Within rev-vdW-DF2, the reaction AlH3(N(CH3)3)* → AlH2(N(CH3)3)* + H* on Ru(0001) precovered with 9.8 O per nm² (1.02 nm² cell) (remark: the layer rearranges into a higher form than its reference, and a lower one may exist) is found to have a TS Al···H distance (bond cleavage) of 2.57 angstrom, an absolute value of the transition-state imaginary frequency, frozen slab of 47 cm⁻¹, a net Bader charge on the adsorbate in the activated complex of 1.08 e and an E_ZPE(TS) − E_ZPE(IS) of -0.02 eV.